DFT results

Crystal	Symmetry	Case	Functional	Result
Cd5Se2STe2	Imm2, orthorhombic	-	DFT-HSE06	calculated band gap Eg 1.1 eV
Nb2Cu	-	thin film exposing the (101) face, roughly 8 Å in thickness, outermost Cu sites occupied by Ag	DFT-PBEsol	vacuum work function 4.3 eV